Calculated properties

When V2MoGe2 (space group P4/mbm) is calculated with r2SCAN (remark: the magnetic order is undecided), the magnetic moment is 0.23 Bohr magnetons per atom.
We ran r²SCAN, for the best-conducting or the mean polarisation on KWO3 (space group Pm-3m) and found that its ħω_p of the lowest plasmon (most conductive polarisation or polarisation average) is 2.47 eV.
When LiMg2InSb4 (space group Pc) is calculated with r2SCAN, the volume is 28.8 Å³/atom.
When Li4YMg12Al12 (space group I-43m) is calculated with r2SCAN, the formation energy per atom is -0.12 eV per atom.
We ran derived from AMSET without the carriers' screening of phonons (r²SCAN's bands fitted to HSE06's, with spin-orbit coupling), and from the phonons' Boltzmann equation (r²SCAN+rVV10) on Ag2ZnGeTe4 (space group Pc) and found that its peak n-type ZT at room temperature with the calculated lattice thermal conductivity is 0.35.
We ran HSE06 on NbSiO4 (space group I41/amd) and found that its maximum magnetic moment on an individual atom is 0.56 μ_B, its magnetisation μ0M is 0.00 T and its energy gain of the FM state over the most stable alternative spin configuration is -15 meV per magnetic atom.
When Pb4MgSeS4 (space group P3m1) is calculated with HSE06, the calculated direct gap Eg^dir is 1.46 eV and the calculated SOC-corrected band gap is 1.05 eV.
When half-Heusler MgAuSn (space group F-43m) is calculated with PBEsol, the magnetic moment is 0.00 Bohr magnetons per atom.
We ran r²SCAN+rVV10 on CaAg (space group Cmcm) and found that its density is 4.68 g/cm3, its decomposition energy ΔEd (compound minus competing phases) is -30 meV/atom, its E_coh is 2.97 eV per atom and its Fermi-level density of states is 0.62 per eV per atom.
When Ta9W (space group P4/mmm) is calculated with r2SCAN, the formation energy per atom is -0.02 eV per atom.
When the GeSiTe3(001) surface (space group C2) is calculated with r2SCAN, the surface energy γ is 0.04 J m-2.
We ran r²SCAN+rVV10 on ZrMo2O8 (space group C2/m) and found that its shear elastic modulus is 28 GPa and its elastic modulus is 64 GPa.